Simulation summary

- SnO2 (P42/mnm) with F on 3.12% of the O sites (1.7×10²¹ cm⁻³), periodic array of neutral dopants, at the undoped r2SCAN lattice, no spin-orbit coupling: HSE06 on r2SCAN geometries (remark: not checked against measurements) number of free electrons donated by each dopant atom 1, calculated bandgap of the undoped material 2.827 eV
- crystalline InGaZnO4 (R3m) at a substitutional Si doping level of 3.1×10²¹/cm³ (Zn-site fraction 25%), crystal with Ga and Zn in separate layers, periodic array of neutral dopants, at the undoped r2SCAN lattice, no spin-orbit coupling: r2SCAN meta-GGA (remark: not checked against measurements) number of free electrons donated by each dopant atom 2
- F-43m 3C-SiC with As impurities filling 3.12% of the C sites (N_As = 1.5×10²¹ cm⁻³), periodic array of neutral dopants, at the undoped r2SCAN lattice, no spin-orbit coupling: r2SCAN meta-GGA (remark: not checked against measurements) number of free electrons donated by each dopant atom 1
- R3m InGaZnO4 with Hf substituted for 6.25% of the Ga atoms (7.7×10²⁰ cm⁻³), crystal with Ga and Zn in separate layers, periodic array of neutral dopants, at the undoped r2SCAN lattice, no spin-orbit coupling: r2SCAN meta-GGA (remark: not checked against measurements) number of free electrons donated by each dopant atom 1
- F-43m InAs host with sulfur incorporated at 3.7% of the arsenic lattice positions (6.6×10²⁰ cm⁻³), periodic array of neutral dopants, at the undoped r2SCAN+rVV10 lattice, no spin-orbit coupling: HSE06 on r2SCAN geometries (remark: not checked against measurements) number of free electrons donated by each dopant atom 1, calculated bandgap of the undoped material 0.394 eV
- ZnO (P63mc) with H on 2.08% of the O sites (8.8×10²⁰ cm⁻³), periodic array of neutral dopants, at the undoped r2SCAN lattice, site symmetry 3m, no spin-orbit coupling: TASK on r2SCAN geometries (remark: not checked against measurements; another form is close in energy, and other methods may prefer it) number of free electrons donated by each dopant atom 1
- P42/mnm phase of SnO2 containing 1.1×10²¹ bromine atoms per cm³ in place of 2.08% of its oxygen atoms, periodic array of neutral dopants, at the undoped r2SCAN lattice, site symmetry m, no spin-orbit coupling: LAK on r2SCAN geometries (remark: not checked against measurements; another form is close in energy, and other methods may prefer it) number of free electrons donated by each dopant atom 1
- Zn-site-doped ZnO (P63mc, [Ti]/([Ti]+[Zn]) = 2.78%, N_Ti = 1.2×10²¹ cm⁻³), periodic array of neutral dopants, at the undoped r2SCAN lattice, no spin-orbit coupling: LAK on r2SCAN geometries (remark: not checked against measurements; one dopant per cell can't show mixed charge states) number of free electrons donated by each dopant atom 2
- crystalline InGaZnO4 (R3m) at a substitutional Al doping level of 3.1×10²¹/cm³ (Zn-site fraction 25%), crystal with Ga and Zn in separate layers, periodic array of neutral dopants, at the undoped r2SCAN lattice, no spin-orbit coupling: HSE06 on r2SCAN geometries (remark: not checked against measurements) number of free electrons donated by each dopant atom 1, calculated bandgap of the undoped material 2.996 eV
- 1.56 at.% As-substituted Ge (Fd-3m, impurity density 6.8×10²⁰ cm⁻³), periodic array of neutral dopants, at the undoped r2SCAN lattice, no spin-orbit coupling, conduction band edge taken at L: LAK on r2SCAN geometries (remark: not checked against measurements) number of free electrons donated by each dopant atom 1
- 3C-SiC (F-43m) with Te on 3.12% of the C sites (1.5×10²¹ cm⁻³), periodic array of neutral dopants, at the undoped r2SCAN lattice, no spin-orbit coupling: r2SCAN meta-GGA (remark: not checked against measurements) number of free electrons donated by each dopant atom 2
- Ia-3 phase of In2O3 with zirconium incorporated at 3.12% of its indium sites (9.5×10²⁰ dopants per cm³), periodic array of neutral dopants, site beside 6 O, at the undoped r2SCAN lattice, site symmetry 2, no spin-orbit coupling: LAK on r2SCAN geometries (remark: not checked against measurements; another form is close in energy, and other methods may prefer it) number of free electrons donated by each dopant atom 1
- heavily titanium-doped In2O3 (Ia-3) with 6.25% indium-site substitution (1.9×10²¹ cm⁻³), periodic array of neutral dopants, site beside 6 O, at the undoped r2SCAN lattice, site symmetry 2, no spin-orbit coupling: LAK on r2SCAN geometries (remark: not checked against measurements; another form is close in energy, and other methods may prefer it; one dopant per cell can't show mixed charge states) number of free electrons donated by each dopant atom 1
- F-43m 3C-SiC with P impurities filling 3.12% of the C sites (N_P = 1.5×10²¹ cm⁻³), periodic array of neutral dopants, at the undoped r2SCAN lattice, no spin-orbit coupling: LAK on r2SCAN geometries (remark: not checked against measurements) number of free electrons donated by each dopant atom 1
- InGaZnO4 (R3m) with Sn on 11.1% of the In sites (1.4×10²¹ cm⁻³), crystal with Ga and Zn in separate layers, periodic array of neutral dopants, at the undoped r2SCAN lattice, no spin-orbit coupling: r2SCAN meta-GGA (remark: not checked against measurements) number of free electrons donated by each dopant atom 1
- β-Ga2O3:Hf (C2/m) with [Hf] = 3.2×10²¹ cm⁻³ (8.33% of the Ga sites), periodic array of neutral dopants, site beside 6 O, at the undoped r2SCAN lattice, no spin-orbit coupling: TASK on r2SCAN geometries (remark: not checked against measurements) number of free electrons donated by each dopant atom 1
- F-43m SiGe host with phosphorus incorporated at 3.7% of the silicon lattice positions (8.7×10²⁰ cm⁻³), ordered alloy, periodic array of neutral dopants, at the undoped r2SCAN lattice, no spin-orbit coupling: r2SCAN meta-GGA (remark: not checked against measurements) number of free electrons donated by each dopant atom 1
- F-43m 3C-SiC with As impurities filling 3.7% of the C sites (N_As = 1.8×10²¹ cm⁻³), periodic array of neutral dopants, at the undoped r2SCAN lattice, no spin-orbit coupling: HSE06 on r2SCAN geometries (remark: not checked against measurements) number of free electrons donated by each dopant atom 1, calculated bandgap of the undoped material 2.224 eV
- R3m InGaZnO4 with H substituted for 1.56% of the O atoms (7.7×10²⁰ cm⁻³), crystal with Ga and Zn in separate layers, periodic array of neutral dopants, site beside 1 Ga and 3 Zn, at the undoped r2SCAN lattice, no spin-orbit coupling: r2SCAN meta-GGA (remark: not checked against measurements) number of free electrons donated by each dopant atom 1
- ZnO (P63mc) with Ge on 2.08% of the Zn sites (8.8×10²⁰ cm⁻³), periodic array of neutral dopants, at the undoped r2SCAN lattice, no spin-orbit coupling: TASK on r2SCAN geometries (remark: not checked against measurements) number of free electrons donated by each dopant atom 2
- heavily arsenic-doped Si3Ge (P-4m2) with 12.5% germanium-site substitution (1.5×10²¹ cm⁻³), ordered alloy, periodic array of neutral dopants, at the undoped r2SCAN lattice, no spin-orbit coupling: r2SCAN meta-GGA (remark: not checked against measurements) number of free electrons donated by each dopant atom 1
- P42/mnm phase of SnO2 containing 1.7×10²¹ bromine atoms per cm³ in place of 3.12% of its oxygen atoms, periodic array of neutral dopants, at the undoped r2SCAN lattice, site symmetry m, no spin-orbit coupling: LAK on r2SCAN geometries (remark: not checked against measurements; another form is close in energy, and other methods may prefer it) number of free electrons donated by each dopant atom 1
- 3C-SiC (space group F-43m) with 1.56% of the C atoms replaced by Te (7.6×10²⁰ cm⁻³), periodic array of neutral dopants, at the undoped r2SCAN lattice, no spin-orbit coupling: TASK on r2SCAN geometries (remark: not checked against measurements) number of free electrons donated by each dopant atom 2
- R3m InGaZnO4 with Sn substituted for 4% of the Ga atoms (4.9×10²⁰ cm⁻³), crystal with Ga and Zn in separate layers, periodic array of neutral dopants, at the undoped r2SCAN lattice, no spin-orbit coupling: r2SCAN meta-GGA (remark: not checked against measurements) number of free electrons donated by each dopant atom 1